Within r2SCAN, FeNiRh (I4mm, No. 107) is found to have a calculated band gap of 0.0 eV.
Cl6InRb2Tl3 (C2/m, No. 12) was studied in r2SCAN+rVV10, where its distance to the next valence band equals 1.02 eV.
Within r2SCAN, the 119Sn Mössbauer spectrum of Rh2RuSc4Sn (R-3m, No. 166) is found to have an isomer shift against CaSnO3 or SnO2 (Sn) of 1.89 mm/s, a quadrupole splitting (Sn) of -0.17 mm/s, a field gradient Vzz (Sn) of 2.02 ×10²¹ V/m² and a field gradient's asymmetry (Sn) of 0.00.
Within r2SCAN, Ca11O24Re4 (I41, No. 80) is found to have a states at Fermi level with spin-orbit coupling of 0.14 per eV per atom.
AlAuCu4 (C2/m, No. 12) was studied in r2SCAN, where its bulk modulus equals 154 GPa.
Within r2SCAN, Mg2Rh2Ge (Immm) is found to have a shear modulus of 43.1 GPa, a Young's modulus of 114 GPa, a Poisson ratio of 0.32, a density of 6.46 g/cm³, a hydrostatic bulk modulus of 97.8 GPa and a universal anisotropy index of 1.2.
Cs2ZnI2Br2 (Ama2) was studied in r2SCAN+rVV10, where its formation energy equals -1.5 eV/atom.
Within r2SCAN+rVV10, Ag2Br8NaSb (P2/m, No. 10) is found to have a states at the Fermi level of 0.51 per eV per atom.